1. melt-quenched amorphous InGaZnO4 (quench rate 270 K/ps), O atom (bonded to 2 In and 2 Ga; 3.47 Å from the defect) at interstitial H (charge -1; as a hydroxyl; nearest metals Ga at 2.4 Å, In at 2.6 Å, In at 2.6 Å, Zn at 3.0 Å and Ga at 3.2 Å): HSE06 on r2SCAN geometries (remark: such values missed their lab check; a learned potential made the glass; it may ionize in a larger cell; metals trap two of the electrons, and in HSE06 such forms are almost never as stable as charge +1; includes a lasting rearrangement of the glass; the sign means little, as η is near 1) electric quadrupole coupling constant C_Q of the O-17 nucleus -2.85 MHz